Computed values

Cu4 Ni2 Pt1 Rh1 in No. 42 | DFT-PBEsol | energy of mixing from PtNiCu2 and RhNiCu2 in the Pmm2 structure 0.884 meV/atom | Poisson's ratio (Hill average) 0.339 | longitudinal speed of sound in a polycrystal 5.115 km/s | transverse speed of sound in a polycrystal 2.526 km/s | elastic Debye temperature 369.3 K